Simulation summary

[HSE06 on r2SCAN geometries] amorphous ternary oxide containing indium and gallium in a mole ratio of 2 to 1, O atom (bonded to 3 In and 1 Ga; 3.58 Å from the defect) at an O vacancy (charge +2; the missing O was bonded to 3 In and 1 Ga; nearest metals In at 2.3 Å, Ga at 2.4 Å, In at 2.5 Å, In at 3.2 Å and Ga at 3.5 Å) (remark: such values missed their lab check; a learned potential made the glass): C_Q(¹⁷O) = 2.79 MHz
[r²SCAN] N substituting for O at the (011) twin boundary in monoclinic HfO2, charge -1, one solute atom per 1.13 nm² (remark: not checked against measurements; no finite-size charge correction; the two grains differ in potential): E_seg,min (from a substitutional site in bulk HfO2, negative if bound) = -0.53 eV
[optB88-vdW on rev-vdW-DF2 geometries] pristine (10-10) face of GaN, ordered monolayer of the alcohol C4H10O (R-OH → RO* + H*, R = butyl, H* on a surface anion) (remark: not checked against measurements; a small difference, which magnifies errors): reaction energy ΔEr per molecule inserted into the monolayer (from 2.43 to 3.04 molecules/nm², negative if downhill) = -3.7 eV, reaction energy ΔEr per molecule inserted into the monolayer (from 3.04 to 4.06 molecules/nm², negative if downhill) = -2.5 eV
[LAK ΔSCF on r2SCAN geometries] InGaZnO4 quenched into the amorphous state at 270 K ps⁻¹, hydroxyl's O at interstitial H (charge +1) (remark: a learned potential made the glass; some sites include a lasting rearrangement of the glass): 1σ width of the O 1s core-level shift (CLS) distribution for 36 sites = 0.48 eV
[LDA] α-In2Se3-type Al2SeTe2 monolayer ordered Se-Al-Te-Al-Te upward, the polar form is the one with its fourfold metal below, in a form with sixfold metals and the middle anion centred (AbCaB), on its own relaxed lattice (remark: not checked against measurements; rough, as the gap is nearly or fully closed; the gap closes away from the polar form, so it's sensitive to the k-mesh): ΔE relative to the polar phase = -19.84 meV per 5-atom cell
[HSE06] substitutional aluminum (Al_Zr) near the interface in an amorphous ZrO2-on-Al2O3 stack, both layers amorphous, 2.7 Å into the amorphous ZrO2 from interface 1, at a site bonded to 8 O (remark: one site in one model; includes a wider rearrangement of the stack; involves a charge at which the stack's own anions bond to each other; not converged with the cell's size; this method missed its lab check): U_eff (q = 0) = -0.75 eV
[PBEsol on rescaled r2SCAN geometries] Mo3Si (No. 223), nitrogen trapped by the molybdenum vacancy (remark: not checked against measurements): log₁₀(N_vac/N_host) for a trapped N fraction of 0.5 at T = 100 °C = -25.2, log₁₀(N_vac/N_host) for a trapped N fraction of 0.5 at T = 400 °C = -14.2, log₁₀(N_vac/N_host) for a trapped N fraction of 0.5 at T = 800 °C = -9.1
[r²SCAN] an O vacancy with added N near the interface of amorphous SiO2 on amorphous InGaZnO4 (model 2), 0.5 Å into the amorphous SiO2 from interface 2 (remark: one site in one model; includes a wider rearrangement of the stack; the same calculation in HSE06 missed its lab check): ε(+3/+2) − E_VBM, a-InGaZnO4 = 0.30 eV, ε(+2/0) − E_VBM, a-InGaZnO4 = 0.91 eV
[r2SCAN ΔSCF on HSE06 geometries] a-Al2O3 on a-InGaZnO4, O atom (bonded to 1 Ga at 1.89 Å, 2 Zn at 2.05 to 2.06 Å and 1 In at 2.29 Å; 2.5 Å from the defect's centre; 5.7 Å into the amorphous InGaZnO4 from the other interface) at an O vacancy (charge 0; 6.4 Å into the amorphous InGaZnO4 from the interface) in a stack (remark: atoms' shifts narrowly missed their lab check; one small model of the interface): ΔBE(O 1s) vs. the interior mean of defect-free amorphous InGaZnO4 = 0.06 eV
[r2SCAN+rVV10//rev-vdW-DF2] SiBr2N(CH3)2 adsorbed on tetragonal MoSi2(110) with mixed Mo/Si termination (remark: the same calculation in rev-vdW-DF2 missed its lab check; some starts fell apart, so it may be short-lived): E_form relative to CH4, NH3, SiH4, HBr and H2 gases = -1.82 eV
[r2SCAN+rVV10] clean germanium (001) 2×1 surface under an equibiaxial in-plane strain of −3.0%, neutral Sb atom on Ge's site, 1.20 nm² cell (remark: this method missed its lab check; includes a rearrangement of the surface; the reference has a trapped carrier, so it depends on that one's depth): layer-9-to-top-layer segregation energy, negative values favour segregation = -1.78 eV
[optB88-vdW//rev-vdW-DF2] Ir(cyclo[CH2CH2CHCHCH2CHCHCH])(EtCp)* → Ir(EtCp)* + cyclo[CH2CH2CHCHCH2CHCHCH]* on Ir(100) (remark: the same calculation in rev-vdW-DF2 missed its lab check; an adsorbate's ring lies on the surface, and has nearly left its metal; DFT didn't follow the whole path): Ea from the adsorbed reactant = 1.25 eV